Formula	Symmetry	System	Theory	Result
ordered Ga0.25Al0.75P0.25Sb0.5As0.25	#6	-	PBE	incompressibility 58 GPa
Sb2SSeTe	-	neutral Te vacancy (6-fold site) in a sheet, 20-atom simulation cell	MS2	computed widest DOS gap near the Fermi level EF 0.544 eV; computed HOMO-LUMO gap 0.544 eV
PaSb2	P4/nmm	(100) surface, 8.6 Å film	r2SCAN	average nearest-neighbor distance 3.038 angstrom; geometric slab thickness excluding atomic radii 6.850 angstrom; minimum interatomic distance 2.993 angstrom
AlLaTe3(100) surface	#119	slab thickness = 4.4 Å	PBEsol	conduction band minimum below the vacuum level 4.17 eV